{"compound": "the reaction Ni(EtCp)2* → Ni(EtCp)* + (EtCp)* on Al/Ni-terminated NiAl(110) precovered with 1.8 CH3CH(CH2)CH3 per nm²", "system": "1.64 nm² cell", "method": "r2SCAN+rVV10//rev-vdW-DF2", "remark": "the same calculation in rev-vdW-DF2 missed its lab check on clean surfaces' barriers; DFT didn't follow the whole path", "E_a from the adsorbed reactant [eV]": 0.78, "transition-state energy relative to the gas-phase reactant [eV]": 0.06}
{"compound": "reaction Ru(EtCp)(dmpd)* → Ru(dmpd)* + (EtCp)* on Ru(10-15) precovered with 5.9 O per nm²", "system": "1.69 nm² cell, dmpd: 2,4-dimethylpentadienyl", "method": "r2SCAN+rVV10//rev-vdW-DF2", "remark": "the same calculation in rev-vdW-DF2 missed its lab check on clean surfaces' barriers; the layer rearranges into a higher form than its reference, and a lower one may exist; the barrier may be far too high, as the path may not begin at the reactant's lowest pose; the search may have missed a lower arrangement of the layer", "E_a from the adsorbed reactant [eV]": 2.63}
{"compound": "the reaction Ir(EtCp)(cod)* → Ir(EtCp)* + cod* on Ir(100)", "system": "cod: 1,5-cyclooctadiene", "method": "r2SCAN+rVV10//rev-vdW-DF2", "remark": "the same calculation in rev-vdW-DF2 missed its lab check; only an estimate, as no saddle converged", "E_a from the adsorbed reactant [eV]": 3.46, "transition-state energy relative to the gas-phase reactant [eV]": 1.23}
{"compound": "the reaction Si2Cl6* → SiCl2SiCl3* + Cl* on Si-terminated NiSi2(111) precovered with 7.8 Cl per nm²", "system": "1.15 nm² cell", "method": "rev-vdW-DF2", "remark": "this method missed its lab check on clean surfaces' barriers; the surface itself rearranges; the layer rearranges into a higher form than its reference, and a lower one may exist; the saddle is mainly another motion than the bond's breaking", "E_a from the adsorbed reactant [eV]": 3.06, "transition-state energy relative to the gas-phase reactant [eV]": 2.72, "E_TS(covered) − E_TS(clean), both relative to the gas phase [eV]": 2.58}
{"compound": "reaction Mo(PhMe)2* → Mo(cyclo[C(CH2)CHCHCHCHCH])(PhMe)* + H* on Mo(110) precovered with 9.1 H per nm²", "system": "surface cell area 1.75 nm²", "method": "optB88-vdW//rev-vdW-DF2", "remark": "the same calculation in rev-vdW-DF2 missed its lab check on clean surfaces' barriers", "E_a from the adsorbed reactant [eV]": 0.36, "E_TS(covered) − E_TS(clean), both relative to the gas phase [eV]": 0.20}
{"compound": "the reaction Si2Cl6* → 2 SiCl3* on Si-terminated NbSi2(10-12) precovered with 6.5 CH3 per nm²", "system": "1.53 nm² cell", "method": "r2SCAN+rVV10//rev-vdW-DF2", "remark": "the same calculation in rev-vdW-DF2 missed its lab check on clean surfaces' barriers; the surface itself rearranges; the layer rearranges into a higher form than its reference, and a lower one may exist; may include a further rebuilding of the surface; further bonds break past the saddle", "E_a from the adsorbed reactant [eV]": 2.17}
{"compound": "reaction Ni(Me-amd)2* → Ni(CH3NC(CH3)NCH2)(Me-amd)* + H* on Ni/Si-terminated NiSi(111) precovered with 7.8 Ni per nm²", "system": "1.54 nm² cell, Me-amd: N,N'-dimethylacetamidinate", "method": "r2SCAN+rVV10//rev-vdW-DF2", "remark": "the same calculation in rev-vdW-DF2 missed its lab check on clean surfaces' barriers; the surface itself rearranges", "E_a from the adsorbed reactant [eV]": 0.56, "transition-state energy relative to the gas-phase reactant [eV]": -4.35, "E_TS(covered) − E_TS(clean), both relative to the gas phase [eV]": -0.50}
{"compound": "breakdown of Hf(HI)NI already adsorbed on Hf/N-terminated HfN(100) into HfNI* and HI*", "method": "rev-vdW-DF2", "remark": "this method missed its lab check; a lower path, on which other bonds change too, may exist; freeing the products takes more than this barrier; the saddle is mainly another motion than the bond's breaking; a reactant or product has no intact minimum", "E_a from the adsorbed reactant [eV]": 0.32}
{"compound": "Al(CH3)3Cl* → Al(CH3)3* + Cl* on C-precovered, Al-terminated Al3Ta(110) (8.6 C/nm²)", "system": "surface cell area 1.4 nm²", "method": "r2SCAN+rVV10//rev-vdW-DF2", "remark": "the same calculation in rev-vdW-DF2 missed its lab check on clean surfaces' barriers; the surface itself rearranges; the layer rearranges into a lower form than its reference; the layer has a lower arrangement that the search missed; counts from the reactant's rearranged layer; may include a further rebuilding of the surface", "E_a from the adsorbed reactant [eV]": 0.56}
{"compound": "RhCl(PF3)2* → RhCl(PF3)* + PF3* on Rh(211) precovered with 7.9 O atoms/nm²", "system": "surface cell area 1.78 nm²", "method": "r2SCAN+rVV10//rev-vdW-DF2", "remark": "the same calculation in rev-vdW-DF2 missed its lab check on clean surfaces' barriers; the surface itself rearranges; the layer rearranges into a higher form than its reference, and a lower one may exist; it may split as it lands; the barrier may be far too high, as the path may not begin at the reactant's lowest pose; the slab's lower magnetic state isn't used", "E_a from the adsorbed reactant [eV]": 0.22}
{"compound": "N2O* dissociation to N2* + O* at the (111) surface of platinum", "method": "r2SCAN+rVV10//rev-vdW-DF2", "remark": "the same calculation in rev-vdW-DF2 missed its lab check", "E_a from the adsorbed reactant [eV]": 0.40, "transition-state energy relative to the gas-phase reactant [eV]": 0.07}
{"compound": "SiClI* → SiCl* + I* on Si/Ti-terminated Ti5Si3(0001)", "method": "RPBE//rev-vdW-DF2", "remark": "the program warned about an electronic state; further bonds break past the saddle", "E_a from the adsorbed reactant [eV]": 1.06}
{"compound": "reaction Ta(HN(CH3)2)(N(CH3)2)2(NH)* → Ta(N(CH3)2)2(NH)* + HN(CH3)2* on N-terminated ε-TaN(10-11)", "method": "RPBE//rev-vdW-DF2", "remark": "the top lies below the separated reactants or products", "E_a from the adsorbed reactant [eV]": -0.16}
{"compound": "the reaction CH3C(CH)C(CH2)CH3* → CH3C(CH)C(CH)CH3* + H* on Al/Ru-terminated RuAl(110)", "method": "r2SCAN+rVV10//rev-vdW-DF2", "remark": "the same calculation in rev-vdW-DF2 missed its lab check; the slab's lower magnetic state isn't used", "E_a from the adsorbed reactant [eV]": 0.42}
{"compound": "reaction Al(CH3)2(Cp)* → Al(CH3)(Cp)* + CH3* on Al-terminated θ-CuAl2(001)", "method": "rev-vdW-DF2", "remark": "this method missed its lab check; an adsorbate's ring lies on the surface, and has nearly left its metal", "E_a from the adsorbed reactant [eV]": 0.16}
{"compound": "reaction Mo(C6H6)2* → Mo(cyclo[CCHCHCHCHCH])(C6H6)* + H* on Si-terminated tetragonal MoSi2(112) precovered with 1.2 C6H6 per nm²", "system": "surface cell area 1.65 nm²", "method": "optB88-vdW//rev-vdW-DF2", "remark": "the same calculation in rev-vdW-DF2 missed its lab check on clean surfaces' barriers; an adsorbed state may be short-lived", "E_a from the adsorbed reactant [eV]": 1.20}
{"compound": "SiH2Br* → SiH2* + Br* on Si-terminated HfSi(210) (b < c < a)", "method": "r2SCAN+rVV10//rev-vdW-DF2", "remark": "the same calculation in rev-vdW-DF2 missed its lab check", "E_a from the adsorbed reactant [eV]": 0.33}
{"compound": "the reaction HI* → H* + I* on Al/Sc-terminated Al3Sc(111) precovered with 6.0 I per nm²", "system": "1.16 nm² cell", "method": "RPBE//rev-vdW-DF2", "E_a from the adsorbed reactant [eV]": 0.66, "activation barrier for the back reaction starting from separately adsorbed products [eV]": 1.18, "transition-state energy relative to the gas-phase reactant [eV]": 0.70}
{"compound": "Si2H6* → 2 SiH3* on Si-terminated C54 TiSi2(111) with 1.7 C6H6/nm² preadsorbed", "system": "surface cell area 1.82 nm²", "method": "r2SCAN+rVV10//rev-vdW-DF2", "remark": "the same calculation in rev-vdW-DF2 missed its lab check on clean surfaces' barriers; an adsorbed state may be short-lived; it may split as it lands; the saddle is mainly another motion than the bond's breaking; further bonds break past the saddle", "E_a from the adsorbed reactant [eV]": 0.12}
{"compound": "the reaction AlH(Me-amd)* → AlH* + Me-amd* on Co(0001)", "system": "Me-amd: N,N'-dimethylacetamidinate", "method": "optB88-vdW//rev-vdW-DF2", "remark": "the same calculation in rev-vdW-DF2 missed its lab check", "E_a from the adsorbed reactant [eV]": 1.04}
{"compound": "the reaction Pt(CH3)2(CO)2* → Pt(CH2)(CH3)(CO)2* + H* on Si-terminated PtSi(011) (axes b < a < c) precovered with 3.8 CH3 per nm²", "system": "1.58 nm² cell", "method": "rev-vdW-DF2", "remark": "this method missed its lab check on clean surfaces' barriers", "E_a from the adsorbed reactant [eV]": 1.36, "transition-state energy relative to the gas-phase reactant [eV]": 0.10, "E_TS(covered) − E_TS(clean), both relative to the gas phase [eV]": 0.79}
{"compound": "the reaction Al(C2H5)Cl2* → AlCl2* + C2H5* on Al/Cu-terminated η2-CuAl(001) (axes b < c < a)", "method": "RPBE//rev-vdW-DF2", "E_a from the adsorbed reactant [eV]": 0.73, "transition-state energy relative to the gas-phase reactant [eV]": -0.50}
{"compound": "reaction Ni(CH2CHCH2)(Cp)* → Ni(Cp)* + CH2CHCH2* on Ni-terminated δ-Ni2Si(100) (axes b < a < c) precovered with 13.4 Si per nm²", "system": "surface cell area 1.05 nm²", "method": "r2SCAN+rVV10//rev-vdW-DF2", "remark": "the same calculation in rev-vdW-DF2 missed its lab check on clean surfaces' barriers; the surface itself rearranges; the top lies below the separated reactants or products", "E_a from the adsorbed reactant [eV]": -0.16, "transition-state energy relative to the gas-phase reactant [eV]": -2.75}
{"compound": "the reaction Ti(CH3)Cl3* → Ti(CH2)Cl3* + H* on Al-terminated Al3Ti(110) precovered with 17.1 H per nm²", "system": "1.4 nm² cell", "method": "optB88-vdW//rev-vdW-DF2", "remark": "the same calculation in rev-vdW-DF2 missed its lab check on clean surfaces' barriers; the search may have missed a lower arrangement of the layer; a lower path may have been missed", "E_a from the adsorbed reactant [eV]": 1.24}
{"compound": "bond cleavage in WO2Cl2* forming WOCl2* + O* on Si-terminated tetragonal WSi2(112) after preadsorption of 12.1 O atoms nm⁻²", "system": "surface cell area 1.24 nm²", "method": "RPBE//rev-vdW-DF2", "remark": "the surface itself rearranges; the layer rearranges into a higher form than its reference, and a lower one may exist; an adsorbed state may be short-lived; it may split as it lands; the barrier may be far too high, as the path may not begin at the reactant's lowest pose; may include a further rebuilding of the surface; only an estimate, as no saddle converged; the reactant is unbound in this method, so this means little", "E_a from the adsorbed reactant [eV]": 0.43}
{"compound": "dissociation of adsorbed CHC into C2* and H* on Al-terminated ZrAl3(110) (D0₂₃ structure)", "method": "optB88-vdW//rev-vdW-DF2", "remark": "the same calculation in rev-vdW-DF2 missed its lab check", "E_a from the adsorbed reactant [eV]": 0.86}
{"compound": "transfer of the CH3NC(CH3)NCH2 ligand from adsorbed Cu(CH3NC(CH3)NCH2) to the Cu(111) surface, giving Cu* and CH3NC(CH3)NCH2*", "method": "rev-vdW-DF2", "remark": "this method missed its lab check", "E_a from the adsorbed reactant [eV]": 0.29}
{"compound": "the reaction Ni(CH3N(CH3)CH2C(CH3)O)(dmap)* → Ni(dmap)* + CH3N(CH3)CH2C(CH3)O* on Al-terminated Ni2Al3(10-11)", "system": "dmap: 1-dimethylamino-2-propoxide", "method": "rev-vdW-DF2", "remark": "this method missed its lab check; a bond is so stretched that an adsorbate may be little more than its pieces", "E_a from the adsorbed reactant [eV]": 0.92}
{"compound": "CHNC* dissociation into CH* + CN* on ScSi(010) with a mixed Sc/Si termination (c < a < b)", "method": "RPBE//rev-vdW-DF2", "E_a from the adsorbed reactant [eV]": 0.86}